{"formula": "Ba9Bi3N2", "sg": "P-3m1", "xc": "r2SCAN+rVV10", "N-site V_zz [×10²¹ V/m²]": 0.32, "EFG asymmetry (N)": 0.00, "unsigned quadrupole coupling constant (QCC) of N [MHz]": 0.158, "highest ν_NQR(N) [MHz]": 0.119}
{"formula": "Ca5Ag2Zn", "sg": "I4/mcm", "xc": "r²SCAN", "Ag-site V_zz [×10²¹ V/m²]": -4.50, "EFG asymmetry (Ag)": 0.01, "Zn-site V_zz [×10²¹ V/m²]": -0.40, "EFG asymmetry (Zn)": 0.00, "unsigned quadrupole coupling constant (QCC) of Zn [MHz]": 1.19, "highest ν_NQR(Zn) [MHz]": 0.356}
{"formula": "PtCu4Au", "sg": "Immm", "xc": "r²SCAN", "Cu-site V_zz [×10²¹ V/m²]": 2.21, "EFG asymmetry (Cu)": 0.14, "unsigned quadrupole coupling constant (QCC) of Cu [MHz]": 11.8, "highest ν_NQR(Cu) [MHz]": 5.91}
{"formula": "ordered Mo2Ga0.5Al0.5C", "sg": "P-6m2", "xc": "r²SCAN", "Ga-site V_zz [×10²¹ V/m²]": -12.5, "EFG asymmetry (Ga)": 0.00, "unsigned quadrupole coupling constant (QCC) of Ga [MHz]": 51.6, "highest ν_NQR(Ga) [MHz]": 25.8, "Al-site V_zz [×10²¹ V/m²]": -4.01, "EFG asymmetry (Al)": 0.00}